When a vanadium dopant on a Ti site in tetragonal SrTiO₃ (charge -1, spin 1, about C1 symmetry, nucleus: Ti with 6 O at 1.85 to 2.04 Å, 3.87 Å from the atom with the most spin) is calculated with PBEsol on HSE06 geometries (remark: not checked against measurements; some of the distortion may be the host's own), the CQ(⁴⁷Ti) is -15.7 MHz.